Simulation summary

## cubic Pd2AgZn [Fm-3m], at 12 GPa
PET-OMAD-S (machine-learned potential) results
remark: without LO-TO splitting
highest phonon wavenumber at q = 0 (without LO–TO splitting): 235 cm⁻¹

## Au2ZnSiTe4 [I-4]
PET-OMAD-S (machine-learned potential) results
remark: without LO-TO splitting
highest phonon wavenumber at q = 0 (without LO–TO splitting): 323 cm⁻¹